Computed values

Compound & Space group & System & Theory & Remark & Result & experiment \\
\hline
unsupported (100) slab of rutile SnO₂ (space group P42/mnm) containing 6 cation layers & - & 2×1 cell, with 1 × (O replaced by 2 F) on each face per 30 Å² cell & LDA on r²SCAN+rVV10 geometries & not checked against measurements & surface formation energy (mean of both faces, relative to the crystal and free HF and H2O at 0 K) 0.74 J/m²; energy relative to the bulk rutile (P42/mnm) phase and free HF and H2O at 0 K 235.5 meV per cation; reaction energy ΔE_r of the pristine film with HF, releasing H₂O, per O replaced by 2 F (negative if favourable) -1.502 eV; absolute difference in E_vac between the top and bottom surfaces 0.00 eV & - \\
cubic NiAl & Pm3̄m & (210) surface, unreconstructed, vicinal to (110), most stable step-edge termination (PBEsol, mid-range chemical potentials), lowest-coordinated atom 8-fold Al, excess of 0.5 Al atoms per period relative to bulk plus terraces & RPBE on rescaled PBEsol geometries & not checked against measurements & surface formation energy (chemical potentials midway between the pure elements' limits) 1.65 J/m² & - \\
M-phase (P21/c) ZrO₂ (1̄11) film with 5 layers of metal ions and vacuum on both sides & - & 44 Å² surface cell, 6 H₂O added to each of the top and bottom faces & r²SCAN on r²SCAN+rVV10 geometries & the same calculation in r2SCAN+rVV10 missed its lab check & surface formation energy (mean of both faces, relative to the crystal and free H2O at 0 K) -0.86 J/m²; E_ads per H₂O on the clean slab (negative if exothermic) -0.925 eV & - \\
unsupported (101) slab of rutile TiO₂ (space group P42/mnm) containing 5 cation layers & - & adsorbate-free & PBEsol on r²SCAN+rVV10 geometries & not checked against measurements & surface formation energy (mean of both faces) 1.18 J/m²; absolute difference in E_vac between the top and bottom surfaces 0.01 eV & - \\
M-phase (P21/c) Hf₀.₅Zr₀.₅O₂ (1̄01) film with 7 layers of metal ions and vacuum on both sides & - & bare, with alternating planes of hafnium and zirconium & one-shot HSE06 on r²SCAN+rVV10 orbitals and geometries & not checked against measurements & surface formation energy (mean of both faces) 1.42 J/m²; ΔE vs. bulk monoclinic (P21/c) 443.9 meV per cation & - \\
M-phase (P21/c) HfO₂ (001) film with 6 layers of metal ions and vacuum on both sides & - & pristine surfaces, 2D lattice optimized, areas of the initial as-cut cell & one-shot HSE06 on r²SCAN+rVV10 orbitals and geometries & not checked against measurements & surface formation energy (mean of both faces) 1.40 J/m²; ΔE vs. bulk monoclinic (P21/c) 384.3 meV per cation & - \\
cubic Mo₃Si & Pm3̄n & (211) surface, outer planes as cut: Mo2Si2/Mo2/Mo2/Mo2Si2 at depths of 0.0/0.5/1.5/2.0 Å & r²SCAN+rVV10//rev-vdW-DF2 & not checked against measurements & surface formation energy (at mid-range chemical potentials) 3.38 J/m² & - \\
NiSi₂ & - & (553) surface, unreconstructed fluorite lattice, miscut from (111), terraces capped by a whole Si-Ni-Si triple layer, energetically preferred edge in PBEsol with chemical potentials halfway between their limits, 6-coordinate Ni as the most undercoordinated atom, bulk stoichiometry preserved & RPBE on rescaled PBEsol geometries & not checked against measurements & surface formation energy 0.95 J/m² & - \\
a free-standing (-201) film of 6 cation layers cut from β (C2/m) Ga2O3 & - & indexed on a 12.2 × 3.0 × 5.8 Å cell, 2×1 cell, with 2 NH3 taken up on each face per 45 Å² cell & PBEsol on r²SCAN+rVV10 geometries & not checked against measurements & surface formation energy (mean of both faces, relative to the crystal and free NH3 at 0 K) 0.12 J/m²; energy relative to the bulk β (C2/m) phase and free NH3 at 0 K 27.7 meV per cation; E_ads per NH₃ on the clean slab (negative if exothermic) -1.114 eV & - \\
a free-standing (110) film of 16 cation layers cut from rock salt (Fm-3m) ZnO & - & bare & LDA on r²SCAN+rVV10 geometries & not checked against measurements & surface formation energy (mean of both faces) 1.82 J/m²; total energy with respect to the bulk wurtzite structure (space group P63mc) 399.3 meV per cation; energy of the crystal that it was cut from relative to the bulk wurtzite (P63mc) phase 216.6 meV per cation; absolute difference in E_vac between the top and bottom surfaces 0.00 eV & - \\
hexagonal Ti₅Si₃ & P6₃/mcm & (101̄1) surface, outer planes as cut: Si/Ti/TiSi/Ti at depths of 0.0/0.1/0.4/0.8 Å & optB88-vdW//rev-vdW-DF2 & not checked against measurements & surface formation energy (at mid-range chemical potentials) 2.37 J/m² & - \\
unsupported (100) nanosheet of 12 cation layers taken from cubic rock-salt MgO (Fm-3m) & - & adsorbate-free & LDA on r²SCAN+rVV10 geometries & not checked against measurements & surface formation energy (mean of both faces) 1.19 J/m²; energy relative to the bulk rock salt (Fm-3m) phase 108.9 meV per cation; absolute difference in E_vac between the top and bottom surfaces 0.00 eV & - \\
MoSi2 & I4/mmm & (102) surface, outer planes as cut: Si/Mo/Si/Si at depths of 0.0/0.4/0.9/1.2 Å, axes: 3.2 × 3.2 × 7.9 Å & r²SCAN+rVV10//rev-vdW-DF2 & not checked against measurements & surface formation energy 2.71 J/m² & - \\
cubic Cu & Fm3̄m & (221) surface, off-cut from (111), not reconstructed & LDA on rescaled PBEsol geometries & not checked against measurements & surface formation energy 1.99 J/m² & Cu (Fm-3m): mean surface energy 1.72 J/m² (at melting point) \\
cubic Ta & Im3̄m & (4 3 1̄) free surface, off-cut from (110), not reconstructed & PBEsol & not checked against measurements & surface formation energy 2.82 J/m² & - \\
cubic CoSi & P2₁3 & (210) surface, outer planes as cut: CoSi/CoSi/CoSi/Si at depths of 0.0/1.4/1.6/1.7 Å & r²SCAN+rVV10//rev-vdW-DF2 & not checked against measurements & surface formation energy 3.00 J/m² & - \\
3-cation-layer free-standing (112̄0) slab of hexagonal wurtzite AlN (P63mc) & - & adsorbate-free & one-shot HSE06 on r²SCAN+rVV10 orbitals and geometries & not checked against measurements & surface formation energy (mean of both faces) 2.54 J/m²; total energy with respect to the bulk wurtzite structure (space group P63mc) 1412.1 meV per cation & - \\
free-standing (110) film of 7 cation layers cut from zinc blende (F-43m) GaN & - & indices in the a, b, c = 4.5, 4.5, 4.5 Å setting, adsorbate-free & PBEsol on r²SCAN+rVV10 geometries & not checked against measurements & surface formation energy (mean of both faces) 1.94 J/m²; total energy with respect to the bulk wurtzite structure (space group P63mc) 507.0 meV per cation; energy of the crystal that it was cut from relative to the bulk wurtzite (P63mc) phase 11.9 meV per cation; absolute difference in E_vac between the top and bottom surfaces 0.00 eV & - \\
Ag & Fm-3m & (7 7 -1) surface, unreconstructed, vicinal to (110) & r²SCAN+rVV10 on rescaled PBEsol geometries & not checked against measurements & surface formation energy 1.32 J/m² & - \\
TiSi & Pnma & (101) surface, outer planes as cut: TiSi/Si/Si/Si at depths of 0.0/0.4/1.2/1.5 Å, axes: 6.5 × 3.6 × 5.0 Å & RPBE//rev-vdW-DF2 & not checked against measurements & surface formation energy (at mid-range chemical potentials) 1.57 J/m² & - \\
ZrSi2 & Cmcm & (021) surface, outer planes as cut: Si/Si/Si/Zr at depths of 0.0/0.9/1.3/2.0 Å, axes: 3.7 × 14.8 × 3.7 Å & optB88-vdW//rev-vdW-DF2 & not checked against measurements; the surface reconstructs far from this termination & surface formation energy (at mid-range chemical potentials) 1.73 J/m² & - \\
tetragonal WSi₂ & I4/mmm & (101) surface, outer planes as cut: Si/Si/W/Si at depths of 0.0/1.0/2.0/3.0 Å, axes: 3.2 × 3.2 × 7.9 Å & r²SCAN+rVV10//rev-vdW-DF2 & not checked against measurements & surface formation energy (at mid-range chemical potentials) 3.12 J/m² & - \\